Computed values

Formula & Space group & System & Functional & Result \\
\hline
BaAuAlH₆ & F4̄3m & - & DFT (PBEsol) & density 5.416 g/cm³; mean distance to the nearest neighbour 1.966 Å; lattice constant a 7.666 Å \\
TaIr2Co & Amm2 & on the lattice of MoIr2Co & vdW-DF2 & calculated band gap 0.00 eV \\